Calculated properties

1. P42/nmc tetragonal Hf0.5Zr0.5O2 containing 6.25% cerium on the metal sites, in-plane lattice fixed to the polar phase's (111) plane at -1% biaxial strain, most stable orientation of this phase, one Hf15Zr15Ce2O64 special quasirandom structure: r2SCAN+rVV10 mean net Bader charge of Ce 2.42 e, mean net Bader charge of Hf 2.74 e, mean net Bader charge of Zr 2.70 e, mean net Bader charge of O -1.35 e
2. antipolar Pbca-HfO2 with 12.5% Ce on the cation sublattice and sequential dopant filling of adjacent (010) cation planes (indexed in the polar cell), Hf28Ce4O64 periodic cell, no epitaxial constraint, relaxed lattice: r2SCAN+rVV10 mean net Bader charge of Ce 2.41 e, mean net Bader charge of Hf 2.73 e, mean net Bader charge of O -1.34 e